DFT results

transition-state theory on rev-vdW-DF2//r2SCAN+rVV10 (no better than guessing on published processes) run on bare Ru(0001) versus amorphous SiO2 with 4.1 OH per nm², initial uptake of tricarbonyl(trimethylenemethane)ruthenium after the inhibitor benzenethiol (100 Pa; a layer with a one-molecule gap in each cell wherever it stays), precursor at 10 Pa (remark: this method missed its lab check on sticking probabilities; first steps on ideal surfaces, not a film's selectivity; one patch of a glass that a learned potential made; the limits are for a further step that takes 1 s or no time; the reference surface relaxed to a lower form; the slab has a lower form; this approach missed its lab check on selectivity; uptake on Ru(0001) may be too high) finished: minimum log10 ratio of the uptake rate on Ru(0001) to that on SiO2 at 250 °C = 7.9, minimum log10 ratio of the uptake rate on Ru(0001) to that on SiO2 at 350 °C = 7.5, upper bound for the uptake rate on Ru(0001) relative to that on SiO2, as log10, at 250 °C = 10.3, upper bound for the uptake rate on Ru(0001) relative to that on SiO2, as log10, at 350 °C = 11.6